First-principles data

1. CdInPdPt in Pmmm: DFT (r2SCAN) V/N 17 Å³ per atom
2. Mn3Sn in P6_3/mmc: MACE-MPA-0 (machine-learned potential) V/N 14 Å³ per atom
3. Co4Al3Si in P4/mmm, at 5 GPa: PET-OMat-S (machine-learned potential) V/N 11 Å³ per atom
4. Cr3Mo3Si2 in R-3, -1% axial strain in the [1-100] direction: CHGNet 0.3.0 (machine-learned potential) V/N 13 Å³ per atom